First-principles data

| formula | symmetry | case | theory | remark | result | measured |
|---|---|---|---|---|---|---|
| tantalum niobium carbide TaNb₃C₄ | Pm3̄m, No. 221 | neutral Nb on the Ta site, 32-atom cell | GGA-PBE | doubtful: the k-mesh, or the interpolation on it, may be too coarse | electronic DOS in a window of about ±0.4 eV centered on the Fermi energy 0.351 states/eV per atom | - |
| gold aluminum gallium telluride Au₃AlGa₂Te₆ | Cm, No. 8 | - | GGA-PBE | doubtful: it includes the strain energy of another functional's geometry | formation energy per atom -0.19 eV atom⁻¹ | - |
| D03 Mg₃Pr | - | - | MACE-MPA-0 (machine-learned potential) | not the ground state | formation energy per atom -0.12 eV atom⁻¹ | formation enthalpy -46.7 kJ/mol |
| In (indium) | P6₃/mmc, No. 194 | - | GGA-PBE | - | a-axis length 3.392 Å; lattice parameter c 11.06 Å | - |
| Ge2 Si1 | P3m1, No. 156 | As substituting for Si (site 1 of 2), under +4.5% of biaxial strain in the (0001) plane ({111} on the underlying cubic axes), 1 in 8 | GGA-PBEsol | doubtful | energy of substitution 0.05 eV | - |
| PtS2 | Pa-3 | (110) surface, 10.3 Å film | GGA-PBE | - | workfunction 5.51 eV | - |
| sodium tantalum niobium oxide Na₂TaNbO₆ | R3, No. 146 | - | PW91 | - | calculated VBM–CBM gap 2.65 eV | - |
| LaCuOS | P4/nmm | (100) surface, 8.0 Å film | r2SCAN+D4 | doubtful: it includes the strain energy of another functional's geometry | surface energy σ 0.98 J m-2 | - |
| hafnium zirconium selenide HfZr₂Se₆ | C2/m, No. 12 | two-dimensional crystal, 2 layers | PET-OMat-S+D3(BJ) (machine-learned potential) | - | cleaving energy 0.46 J m-2 | - |
| 6H-cadmium iodide | P3̄m1, No. 164 | two-dimensional crystal, 4 layers | DFT-LDA | - | ionization potential (IP) 6.25 eV | - |
| Ti3Nb2CN4 | Cm | neutral Nb vacancy (next to 2 C and 4 N), 30-atom cell, from the pure elements | r²SCAN | - | E_form 2.11 eV | - |
| VNbO4 | I41md | (110) surface, 4.7 Å film | GGA-PBEsol | - | mean nearest-neighbour distance 1.852 Å; film thickness t from the outermost nuclear positions 4.449 Å; minimum nearest-neighbour distance 1.835 Å | - |
| magnesium tin bromide MgSn₂Br₆ | P3̄1m, No. 162 | - | MACE-MPA-0 (machine-learned potential) | - | second-order elastic constant C44 12.24 GPa; Poisson's ratio from the Hill-averaged bulk and shear moduli 0.366; vL (polycrystal) 3.073 km s⁻¹; transverse sound velocity vt of the polycrystalline aggregate 1.414 km s⁻¹; Debye temperature from elastic constants 148.1 K | - |
| orthorhombic antimony triselenide | - | two-dimensional crystal, 1 layer | rev-vdW-DF2 | - | formation energy per atom -0.15 eV atom⁻¹ | - |
| Ge3Si3N8 | Pm | neutral N vacancy (site 6 of 8), 28-atom cell, from the pure elements | GGA-PBE | doubtful: it includes the strain energy of another functional's geometry | E_form 4.23 eV | - |
| Ag-Al compound AgAl₆ | R3̄, No. 148 | (112̄0) surface plane, 7.5 Å film | GGA-PBE | - | electronic DOS in a window of about ±0.2 eV centered on the Fermi energy 0.357 states/eV per atom | - |